DFT results

[r2SCAN meta-GGA] LaPdSb2, (100) film, about 9 Å thick, with Sn for the outermost Sb (remark: doubtful): density of states within about 0.2 eV of the Fermi level = 0.438 states/eV per atom
[r2SCAN meta-GGA] hafnium molybdenum germanide HfMo23Ge8 (I-4m2, tetragonal): lattice constant a = 9.896 Å, lattice constant c = 9.906 Å
[DFT (PBEsol)] Ga4AlBAs4Sb2 (Cm, monoclinic): volume = 23 Å³/atom
[DFT (PBEsol)] orthorhombic CaCl2 (Pnnm, orthorhombic), Y_Ca, on 1 of 8 sublattice sites: lattice constant a = 6.169 Å, lattice constant b = 6.460 Å, lattice constant c = 4.069 Å, mean distance from the doped site to its 6 nearest neighbours = 2.697 Å, change in volume per atom = -2.110 %
[HISS] Hf-Mo-Ru compound Hf5MoRu4 (P4/mmm, tetragonal), (110) surface plane, 9.1 Å thin film: theoretical band gap = 0.0 eV
[SevenNet-0 (machine-learned potential)] Mg-Y compound Mg5Y (R32, rhombohedral), Mg_Y^{0}, 24-atom host supercell, Mg-rich regime: formation energy = 0.0 eV
[HSE06 hybrid DFT] iron silicide Fe5Si3 (P6_3/mcm, hexagonal), Li_Si, on 1 of 12 sublattice sites: density of states within about 0.4 eV of the Fermi level = 0.259 states/eV per atom, spin polarisation near the Fermi level = -28.33 %, net spin moment of the cell = 46.74 μB, largest spin moment on one atom = 3.109 μB
[HSE06 hybrid DFT] HfZrCTe (P63mc): density of states within about 0.4 eV of the Fermi level = 0.217 states/eV per atom
[MACE-MPA-0 (machine-learned potential)] calcium chromium boride CaCr2B6 (Immm, orthorhombic): volume = 9 Å³/atom
[HSE06 hybrid DFT] gallium aluminum phosphide GaAlP2 (C2, monoclinic), In_Ga (site 3 of 3), on 1 of 9 sublattice sites (remark: doubtful: it includes the strain energy of another functional's geometry): substitution energy = 0.5 eV
[DFT (PBEsol)] scandium nickel aluminum silicide Sc3NiAl3Si2 (P-62m, hexagonal): density of states within about 0.2 eV of the Fermi level = 0.443 states/eV per atom, shear modulus (Hill average) = 84.33 GPa, Young's modulus (Hill average) = 202.9 GPa, elastic constant C11 = 208.0 GPa, elastic constant C12 = 63.54 GPa, elastic constant C13 = 69.26 GPa
[HSE06 hybrid DFT] calcium indium bromide CaInBr3 (Cmcm, orthorhombic), (010) surface plane, 13.8 Å thin film: mean distance to the nearest neighbour = 2.943 Å, distance between the film's outermost nuclei = 13.12 Å, shortest distance between two atoms = 2.864 Å
[r2SCAN meta-GGA] rubidium gadolinium telluride RbGdTe4 (P4/nbm, tetragonal), (100) surface plane, 10.1 Å thin film: theoretical band gap = 1.0 eV
[WC] MgLa2O4 (Cmce), (110) surface, 12.5 Å film: theoretical band gap = 3.4 eV
[DFT-LDA] indium gallium aluminum antimonide InGaAlSb3 (P3m1, trigonal), Vac_In^{0} (site 2 of 2), 36-atom simulation cell, with respect to the elemental phases (remark: doubtful: it includes the strain energy of another functional's geometry): formation energy = 2.2 eV
[DD-RSH-CAM] cadmium zinc oxide CdZn4O5 (I-4, tetragonal): theoretical widest gap near the Fermi level = 3.096 eV, theoretical gap between filled and empty levels = 3.096 eV
[DFT (PBEsol)] orthorhombic PtSi, Pb_Si, 25% Pb doping: lattice constant a = 5.839 Å, lattice constant b = 3.659 Å, lattice constant c = 6.250 Å, mean distance from the doped site to its 8 nearest neighbours = 2.889 Å, change in volume per atom = 12.07 %
[r2SCAN+SOC] Ba-In-Ga compound BaIn2Ga (Amm2, orthorhombic), (010) surface plane, 5.0 Å thin film: work function = 3.3 eV
[rev-vdW-DF2] Mg-Pd-Ga compound MgPdGa (P-6m2, hexagonal) (remark: doubtful): density of states within about 0.4 eV of the Fermi level = 0.310 states/eV per atom
[mBEEF] titanium niobium silicide Ti3NbSi2 (Fmm2, orthorhombic): volume = 15 Å³/atom
[DFT (PBEsol)] PdAg2F5 (P-1), neutral F vacancy (site 3 of 3), 32-atom cell, from the pure elements (remark: doubtful): formation energy = 2.4 eV
[MS0] Zr4SnC2Sb (P-6m2), (11-20) surface, 8.4 Å film: theoretical band gap = 0.0 eV
[MACE-MPA-0 (machine-learned potential)] Cu4SnSiTe6 (Cm, monoclinic): transverse speed of sound in a polycrystal = 1.797 km/s, elastic Debye temperature = 197.1 K
[WC] Li2TeI6, Sb substituting for Te in a sheet, 1 in 7: net spin moment of the cell = 0.997 μB, largest spin moment on one atom = 0.109 μB